{"compound": "MgNi₂O₄", "space_group": "I4₁/a", "system": "moments aligned ferromagnetically", "method": "LDA+U", "maximum local spin moment [μ_B]": 1.024}
{"compound": "MnS₆F₂", "space_group": "C2/m", "system": "(010) biaxial strain, ε = -1.2%", "method": "M11", "maximum local spin moment [μ_B]": 4.784}
{"compound": "AgSmSe₂", "space_group": "R3̄m", "method": "r²SCAN+SOC", "maximum local spin moment [μ_B]": 5.116}
{"compound": "C₁₆H₂₄I₄CuN₂", "space_group": "C2", "method": "optB86b-vdW+U", "maximum local spin moment [μ_B]": 0.306}